With ωB97M-V//ωB97X-D3(BJ), we obtain for the gas-phase dissociative ionization e⁻ + WF₆(thf) → WF₆ + THF⁺ + 2 e⁻ (thf: tetrahydrofuran) (remark: not checked against measurements) a 0 K thermochemical threshold energy of 9.51 eV.
Calculations on the electron-induced ion-pair dissociation of gaseous ZrCl₃(NiPr₂) into the ZrCl₃⁻ anion and a rearranged NiPr₂⁺ cation with r²SCAN-D4//ωB97X-D3(BJ) (remark: not checked against measurements; a ground state's spin is unsure) yield a 0 K thermochemical threshold energy of 7.22 eV.
With CCSD(T)//ωB97X-D3(BJ), we obtain for the gas-phase dissociative ionization e⁻ + GaCpMe2 → GaMe2⁺ + Cp + 2 e⁻ (remark: not checked against measurements) a 0 K thermochemical threshold energy of 9.00 eV.
Calculations on the gas-phase dissociative ionization e⁻ + MnCp(CO)2(OH2) → MnCp(CO)2 + H2O⁺ + 2 e⁻ with ωB97M-V//ωB97X-D3(BJ) (remark: not checked against measurements; the double hybrid and the other functionals disagree; a ground state's spin is unsure) yield a 0 K thermochemical threshold energy of 13.02 eV.